compound, space group, case, method, remark, result
TaMo₃S₈, Imm2, -2.25% (010) biaxial strain, GFN1-xTB (tight binding), doubtful: it relaxed to a cell whose proportions differ from the given one's by over 8%, density of electronic states g(E) within roughly 0.4 eV on either side of the Fermi level 0.327 states/eV per atom; ΔE vs. the undeformed cell 10.82 meV/atom; mean in-plane normal stress in the tension-positive convention -4.736 GPa
ordered TaW₀.₅Mo₁.₅C₃, Cm, "+4.5% strain along [001], no Poisson relaxation", PBEsol, -, density of electronic states g(E) within roughly 0.4 eV on either side of the Fermi level 0.441 states/eV per atom
TiVO₄, Pmn2₁, -, r2SCAN, -, density of electronic states g(E) within roughly 0.4 eV on either side of the Fermi level 0.282 states/eV per atom; spin polarization near EF 99.88 %; maximum site-projected spin moment 0.861 μ_B
TiRuO₄, P4̄2₁m, -, r2SCAN, -, density of electronic states g(E) within roughly 0.4 eV on either side of the Fermi level 0.482 states/eV per atom
MoRuN₂, Cmc2₁, -, PBE, -, density of electronic states g(E) within roughly 0.4 eV on either side of the Fermi level 0.614 states/eV per atom
simple cubic antimony, -, -, r2SCAN+D3(BJ), -, density of electronic states g(E) within roughly 0.4 eV on either side of the Fermi level 0.449 states/eV per atom
Sr2HfRuO6, P4/mbm, +2% biaxial strain in the (001) plane, LDA, -, density of electronic states g(E) within roughly 0.4 eV on either side of the Fermi level 0.410 states/eV per atom; ΔE vs. the undeformed cell 10.70 meV/atom; mean in-plane normal stress in the tension-positive convention 6.931 GPa
Li2Ni3SbO8, R-3m, -, r2SCAN, -, density of electronic states g(E) within roughly 0.4 eV on either side of the Fermi level 0.338 states/eV per atom; spin polarization near EF 99.99 %; maximum site-projected spin moment 0.909 μ_B
TiMoTe₄, C2/m, under uniaxial strain of -2% in the [010] direction, LDA, -, density of electronic states g(E) within roughly 0.4 eV on either side of the Fermi level 0.738 states/eV per atom
Sn₃Sb₂Te₆, C2/m, +1.5% (010) biaxial strain, PBE, -, density of electronic states g(E) within roughly 0.4 eV on either side of the Fermi level 0.350 states/eV per atom
Zn₆SnSe₇, I4/mmm, -, rev-vdW-DF2, -, density of electronic states g(E) within roughly 0.4 eV on either side of the Fermi level 0.163 states/eV per atom
HfNi₁₂Ga₃, P4/mmm, +1% (001) biaxial strain, LDA, doubtful, density of electronic states g(E) within roughly 0.4 eV on either side of the Fermi level 0.763 states/eV per atom
Ti₂TaMoAl₁₂, P4/mmm, +1.5% [110]/[001] shear strain, LDA, -, density of electronic states g(E) within roughly 0.4 eV on either side of the Fermi level 0.356 states/eV per atom
HfTaNb₂N₄, P3m1, "P3m1 configuration, 20% heteroatomic pairs", r2SCAN, -, density of electronic states g(E) within roughly 0.4 eV on either side of the Fermi level 0.225 states/eV per atom; configurational energy relative to the ordered P6̄m2 structure containing 40% unlike pairs -4.440 meV/atom
W₃TaS₈, P6̄m2, -, PBE+D3(BJ), -, density of electronic states g(E) within roughly 0.4 eV on either side of the Fermi level 0.173 states/eV per atom
RuCoNi2Si8, R3m, at 8 GPa, r2SCAN, -, density of electronic states g(E) within roughly 0.4 eV on either side of the Fermi level 0.225 states/eV per atom